Formula  Symmetry  Case  Method  Upper cut-off frequency enclosing 50% of the integrated spectral thermal conductivity κ(ω) for 100 nm grains [1/cm]  Upper cut-off frequency enclosing 90% of the integrated spectral thermal conductivity κ(ω) for 100 nm grains [1/cm]
LaSb5O12  R-3m  at 600 K  DFT (r2SCAN)  63  386